PBEsol predicts that adsorbed Br* on the (111) facet of copper (Cu) (Fm-3m) (unreconstructed, with the B step (close-packed, with a triangular microfacet), on the vicinal (332) surface with terraces 11.7 Å wide, one Br per 7.6 Å of step, with Br at the step, in an hcp hollow, bonded to 1 Cu of the step's edge and 2 Cu of the terrace) (remark: not checked against measurements; on a coarse k-mesh; may be a saddle) has a relative energy ΔE with respect to the preferred site at the step of 0.16 eV.
PBEsol predicts that adsorbed atomic O on the (111) surface of Ir (Fm-3m) (unreconstructed, with the B step (close-packed, with a triangular microfacet), on the vicinal (332) surface with terraces 12.5 Å wide, one O per 8.1 Å of step, with O at the step, in an fcc hollow, bonded to 2 Ir of the terrace and 1 Ir of the step's foot) (remark: not checked against measurements; on a coarse k-mesh; may be a saddle) has a relative energy ΔE with respect to the preferred site at the step of 1.20 eV.